Calculated properties

| Formula | Space group | System | Method | Result |
|---|---|---|---|---|
| Nb2HfN3 | P-3m1 | on the lattice of HfZr2N3 | PBEsol | mean NN distance 2.259 Å; average of the 6 shortest interatomic distances from the Nb site 2.269 Å |
| GeTiO4 | P2_1 | on the lattice of GeSiO4 | PBE | mean NN distance 1.758 Å; average of the 4 shortest interatomic distances from the Ti site 1.811 Å |
| NiCoSi2 | P21 | on the lattice of IrCoSi2 | PBE | mean NN distance 2.383 Å; average of the 13 shortest interatomic distances from the Ni site 2.643 Å |
| AlYN2 | P4/mmm | on the lattice of ScAlN2 | PBEsol | mean NN distance 2.147 Å; average of the 6 shortest interatomic distances from the Y site 2.151 Å |
| SnVS4 | - | two-dimensional (2D) nanosheet | PBEsol | mean NN distance 2.395 Å; geometric thickness (center to center of the outermost atoms) 2.865 Å; cell parameter a 3.403 Å; lattice parameter b 6.223 Å; average of the 6 shortest interatomic distances from the V site 2.372 Å |
| Al3InZn2O8 | R-3m | +3.6% shear strain between [1-100] and [0001] | PBEsol | mean NN distance 1.942 Å; d_min(O–first shell) 1.912 Å; first-shell O bond distance (max.) 2.144 Å |
| V2S3Te | P3m1 | on the lattice of Mo2S3Te | PBE+D3(BJ) | mean NN distance 2.406 Å; average of the 6 shortest interatomic distances from the V site 2.439 Å |
| Cs2InYBrCl5 | I4mm | on the lattice of Cs2InBiBrCl5 | PBE | mean NN distance 2.931 Å; average of the 6 shortest interatomic distances from the Y site 2.677 Å |
| Al2InAs3 | P3m1 | +2.4% uniaxial strain along [0001], other dimensions held | PBEsol | mean NN distance 2.511 Å; d_min(In–first shell) 2.592 Å; first-shell In bond distance (max.) 2.671 Å |
| AsSe | Fm-3m | on the lattice of AsTe | PBE | mean NN distance 2.967 Å; average of the 6 shortest interatomic distances from the Se site 2.967 Å |
| InAl3N4 | P3m1 | -1.5% biaxial strain in the (0001) plane, other dimensions held | PBEsol | mean NN distance 1.900 Å; d_min(In–first shell) 2.054 Å; first-shell In bond distance (max.) 2.165 Å |
| Sb2TiAlO6 | Pmm2 | on the lattice of Sb2TiFeO6 | PBEsol | mean NN distance 1.926 Å; average of the 5 shortest interatomic distances from the Al site 1.900 Å |
| Mo3WS8 | - | two-dimensional (2D) nanosheet, +4.5% uniaxial strain along a shortest lattice vector, other dimensions held | r2SCAN | mean NN distance 2.402 Å; geometric thickness (center to center of the outermost atoms) 3.066 Å; d_min(W–first shell) 2.396 Å; first-shell W bond distance (max.) 2.436 Å |
| CdSnO2 | P4mm | on the lattice of MgSnO2 | PBE+D3(BJ) | mean NN distance 2.194 Å; average of the 4 shortest interatomic distances from the Cd site 2.239 Å |
| NbHfSiGe | Pmm2 | on the lattice of HfVSiGe | PBE | mean NN distance 2.613 Å; average of the 12 shortest interatomic distances from the Nb site 2.840 Å |
| TaNbC2 | C2/m | on the lattice of TaNbN2 | PBE | mean NN distance 2.200 Å; average of the 6 shortest interatomic distances from the C site 2.216 Å |